First-principles data

Hf1 Ni3 Zr5 (Fmmm, no. 69) by r2SCAN, from the Fermi surface → direction-averaged plasma frequency 2.51 eV
Cs2 Na1 O9 P3 (P2₁3, no. 198), temperature: 300 by Boltzmann equation in r2SCAN → κ_l,avg at room temperature (r²SCAN) 0.39 W m-1 K-1, lowest principal lattice thermal conductivity at room temperature from the phonon Boltzmann equation with r2SCAN force constants 0.39 W m-1 K-1, ratio of largest to smallest principal lattice thermal conductivity at room temperature from the phonon Boltzmann equation at the r²SCAN level 1.00, mean ratio of phonon line width to phonon frequency at room temperature (DFT-BTE, r2SCAN) 6.80 %, fraction of the phonon thermal conductivity carried by interband tunneling at room temperature (r2SCAN BTE) 59.00 %
Cr4 Ge1 O18 Ti5 (P1̄, no. 2) by r2SCAN+U → min ω_opt(Γ) 128 1/cm
Ga1 Na1 Sb4 (Pnma, no. 62), temperature: 600, bands: hse06, carriers: electrons, doping: 19 by strained cells' levels (r2SCAN, without spin-orbit coupling) → deformation potential constant E_1 for electrons 2.8 eV
BiMnGaO5 (P-1) by r2SCAN+U → shear elastic modulus 66 GPa, Young modulus 170 GPa
H2 N12 Ni3 Sc12 (Immm, no. 71) by r²SCAN → theoretical density 4.68 g/cm^3, energy relative to competing phases 45 meV per atom, atomisation energy per atom 6.05 eV/atom, electronic DOS g(E_F) 0.11 per eV per atom
SrLaMnNbO6 (Pc) by r2SCAN+U → computed direct gap E_g^dir 2.47 eV
RhVO₄ (rhodium vanadate) (Cmcm, no. 63), temperature: 300, grain: 50 by Boltzmann equation in r2SCAN+U → orientation-averaged phonon thermal conductivity at room temperature from r²SCAN+U Boltzmann transport calculations 34.14 W m-1 K-1, κ_lat along the lowest-conductivity axis (T = 300 K, BTE, r²SCAN+U) 29.12 W m-1 K-1, ratio of maximum to minimum directional lattice thermal conductivity at room temperature from the Boltzmann transport equation with r2SCAN+U 1.48, average phonon linewidth-to-frequency ratio at room temperature from the Boltzmann transport equation with r2SCAN+U 0.70 %, relative contribution of phonon coherences to the lattice thermal conductivity at room temperature (BTE, r2SCAN+U) 0.54 %, r2SCAN+U direction-averaged lattice thermal conductivity κ_L for 50 nm grains at room temperature 11.3 W m-1 K-1
Pb₂ScSbO₆ (lead scandium antimonate) (Pa3̄, no. 205), (110) slab by r²SCAN → specific surface energy 0.99 J m⁻²
WSeS (tungsten sulfoselenide) (Pnnm, no. 58) by r2SCAN+D4 → vdW-corrected r2SCAN phonon thermal conductivity κ_ph in the direction of best heat conduction at room temperature 80.3 W m-1 K-1
Sn2 Ta1 (P6₂22, no. 180), spin-orbit: if heavy by the bands' velocities (r2SCAN, with PBEsol's spin-orbit correction) → r2SCAN plasma energy including any spin-orbit correction 2.98 eV
YNbO₄ (yttrium niobate) (I4₁/amd, no. 141) by HSE06 → ΔE_f -3.20 eV/atom
As4 Cd2 Ge1 (Pnma, no. 62) by r2SCAN+rVV10 → ΔE_f -0.13 eV/atom
Lu1 Nd1 O6 Sc2 (Ibca, no. 73) by DD-RSH-CAM (remark: 4f levels left out) → computed minimum direct energy gap less the fundamental gap with the dielectric-dependent range-separated hybrid DD-RSH-CAM 0.09 eV
Ba2 O7 Ta2 (Cmcm, no. 63) by r²SCAN → ΔE_f -3.29 eV/atom
ordered Hf₀.₅Zr₀.₅Os (Fm3̄m, no. 225) by r²SCAN → shear elastic modulus 120 GPa, Young modulus 307 GPa
Co2 Si3 Te3 (R3̄, no. 148) by HSE06 → computed VBM–CBM gap 1.23 eV
Os4 Re1 Zr5 (R3̄m, no. 166) by PBEsol → bulk modulus B 223 GPa
ordered In₀.₂₅Al₀.₇₅As (I4̄2m, no. 121), temperature: 300 by r²SCAN → c-axis lattice thermal conductivity at room temperature from the Boltzmann transport equation with r2SCAN 25.60 W m-1 K-1
TaON (C2/m), (110) surface by r²SCAN → IP 6.64 eV
Cu3 Ge1 O4 (R3m, no. 160) by r²SCAN → theoretical density 5.82 g/cm^3, energy relative to competing phases 108 meV per atom, atomisation energy per atom 4.33 eV/atom, electronic DOS g(E_F) 0.24 per eV per atom
K3 La2 O4 (P3̄m1, no. 164) by r²SCAN → V/N 22.2 Å³/atom
Ge4 La3 N11 Ti2 (P4, no. 75) by r²SCAN → V/N 14.6 Å³/atom
Cd1 Cu1 In1 Mg1 Te4 (I4̄, no. 82) by HSE06 with spin-orbit coupling → minimum direct gap minus fundamental gap from HSE06 with spin-orbit coupling 0.00 eV, decrease in the HSE06 bandgap on including SOC 0.25 eV